First-principles data

Formula  Symmetry  System  Theory  Result
BaZnAsF  P4/nmm  on the lattice of SrZnAsF  HSE06 hybrid DFT  calculated minimum direct band gap 0.978 eV
KYTe2  R3m, no. 160  -  B1WC  calculated minimum direct band gap 2.953 eV
SrCa5P3At3  Cm, no. 8  -  r2SCAN meta-GGA  calculated minimum direct band gap 2.306 eV
MgCdZn3Se5  Imm2, no. 44  -  DFT-LDA  calculated minimum direct band gap 1.187 eV
beta-KrF2  P42/mnm, no. 136  at 2 gigapascals  r2SCAN+rVV10  calculated minimum direct band gap 3.411 eV
Mg3CdS4  P-43m, no. 215  uniaxially strained by -2.25% along [001]  HSEsol  calculated minimum direct band gap 3.681 eV; total energy per atom referenced to zero strain 1.079 meV atom⁻¹; σ (uniaxial, tension positive) -0.618 GPa
CsNaCdS2  I-4m2, no. 119  -  DSH  calculated minimum direct band gap 3.485 eV
GaAl2As2Bi  I-4m2, no. 119  -  DFT-LDA  calculated minimum direct band gap 0.325 eV